transition-state theory on rev-vdW-DF2//r²SCAN+rVV10 gives the reaction Si-H* + HfCp(NMe2)3 → Si-Hf(C5H5)(NMe2)2* + HNMe2 (HfCp(NMe2)3 = (cyclopentadienyl)tris(dimethylamido)hafnium) on (0001)-oriented β-Si₃N₄ surface exposing 6.0 Si-H sites/nm² and 6.0 NH sites/nm² (at a gas pressure of 10 Pa, in a 1.50 nm² simulation cell) (remark: this method missed its lab check on sticking probabilities; a lower path may exist; with estimated vibrations) a lg(k/s⁻¹) for the reaction starting from the adsorbed state, 250 °C of -9.4.